Computed values

r²SCAN+rVV10 gives Ta2Se3 [C2/m] a NN Ta–Se separation of 2.56 Å. r2SCAN gives NiAu6Zn5 [Immm] a NN Au–Zn separation of 2.68 Å and a NN Ni–Au separation of 2.69 Å. r2SCAN gives La2VPt3Si4 [P-4m2] a NN Pt–Si separation of 2.44 Å, a NN V–Si separation of 2.53 Å and a NN La–Si separation of 3.26 Å. r2SCAN predicts that Ce3FeAlS7 [P6_3] has a NN Al–S separation of 2.22 Å, a NN Fe–S separation of 2.50 Å and a NN Ce–S separation of 2.86 Å. r²SCAN+rVV10 predicts that La3Bi2S [P-3m1] has a NN La–S separation of 3.05 Å and a NN La–Bi separation of 3.26 Å. r2SCAN predicts that PrAlSi2 [P-3m1] has a closest Si–Si contact distance of 2.41 Å, a NN Al–Si separation of 2.50 Å and a NN Pr–Si separation of 3.11 Å. r2SCAN predicts that Ti6PdSn2 [P-62m] has a NN Ti–Pd separation of 2.56 Å and a NN Ti–Sn separation of 2.85 Å. r2SCAN gives La10ZnSi5 [Fmm2] a closest Si–Si contact distance of 2.52 Å, a NN Zn–Si separation of 2.59 Å, a NN La–Si separation of 3.14 Å and a NN La–Zn separation of 3.19 Å. r2SCAN gives Ag8As [I4/mmm] a closest Ag–Ag contact distance of 2.89 Å and a NN Ag–As separation of 2.92 Å. r²SCAN+rVV10 gives GaGe2Bi [I-42d] a NN Ga–Ge separation of 2.47 Å and a NN Ge–Bi separation of 2.75 Å. r²SCAN+U+rVV10 predicts that KAgFeCl5 [C2/c] has a NN Fe–Cl separation of 2.21 Å, a NN Ag–Cl separation of 2.42 Å and a NN K–Cl separation of 3.05 Å. r2SCAN predicts that elpasolite Cs2KAlF6 [Fm-3m] has a NN Al–F separation of 1.83 Å, a NN K–F separation of 2.61 Å and a NN Cs–F separation of 3.16 Å. r²SCAN+rVV10 gives CsNbS3 [P21/m] a NN Nb–S separation of 2.20 Å and a NN Cs–S separation of 3.52 Å. r2SCAN predicts that LaYInGa [F-43m] has a NN La–In separation of 3.27 Å, a NN Y–Ga separation of 3.27 Å and a NN Y–In separation of 3.27 Å. r2SCAN gives Zr2BiSb2 [P4/mbm] a NN Zr–Sb separation of 3.03 Å and a NN Zr–Bi separation of 3.07 Å. r²SCAN+rVV10 gives Ta2TeS3 [Imm2] a NN Ta–S separation of 2.42 Å and a NN Ta–Te separation of 2.79 Å. r2SCAN gives tetragonal yttrium oxide fluoride a NN Y–F separation of 2.21 Å and a NN Y–O separation of 2.22 Å. r2SCAN predicts that K5OsO6 [C2/m] has a NN Os–O separation of 1.86 Å and a NN K–O separation of 2.59 Å. r²SCAN+U predicts that Ba4CrNb3O12 [Im-3m] has a NN Nb–O separation of 2.02 Å, a NN Cr–O separation of 2.05 Å and a NN Ba–O separation of 2.88 Å. r²SCAN+U+rVV10 gives CsBiMnCl6 [P312] a NN Mn–Cl separation of 2.55 Å, a NN Bi–Cl separation of 2.72 Å and a NN Cs–Cl separation of 3.43 Å. r²SCAN+U gives Gd5Co2O12 [P1] a NN Co–O separation of 1.80 Å and a NN Gd–O separation of 2.29 Å. r2SCAN gives K3GeO3(NH2) [P-1] a NN N–H separation of 1.03 Å, a NN Ge–O separation of 1.75 Å and a NN K–O separation of 2.62 Å. r2SCAN predicts that Ta2Cr4Al3C3 [C2/c] has a NN Cr–C separation of 1.96 Å, a NN Ta–C separation of 2.20 Å and a closest Al–Al contact distance of 2.56 Å. r2SCAN gives Lu2AlSi2 [Immm] a closest Si–Si contact distance of 2.37 Å, a NN Al–Si separation of 2.58 Å and a NN Lu–Si separation of 2.92 Å.